Simulation summary

At the DFT (r2SCAN) level, monoclinic LaYFe₂CSi₂ in Cm (-1.2% [010] uniaxial strain) shows a density of electronic states g(E) within roughly 0.2 eV on either side of the Fermi level of 0.413 states/eV per atom, an E_strained − E_unstrained of 1.484 meV per atom and a stress along the uniaxial loading direction (positive for tension) of -2.309 GPa.
According to HSE12, TlSe-type InGaTe2 in I4/mcm has a theoretical Eg^dir of 0.366 eV.